Calculated properties

LaYO<sub>3</sub> (lanthanum yttrium oxide) (P-6m2), neutral V<sub>La</sub>, supercell size: 45 atoms
functional: PBEsol
remark: doubtful: the moment doesn't fit the electron count, so bands are partly filled on this k-mesh
total spin magnetic moment of the cell: 1.447 μB
highest spin moment of any atom: 0.108 μB

rutile magnesium fluoride (P4<sub>2</sub>/mnm), (101) face, 12.8 Å thin film
functional: PET-MAD-S 1.6 (machine-learned potential)
surface energy: 0.91 J m-2

HfAu<sub>5</sub> (C2/m), (100) face, 13.2 Å thin film
functional: PBEsol
work function φ: 5.10 eV

Tl2HgSe2 (P21/c), neutral Se vacancy, 30-atom cell, from the pure elements
functional: PET-OMat-S (machine-learned potential)
defect formation energy: 0.84 eV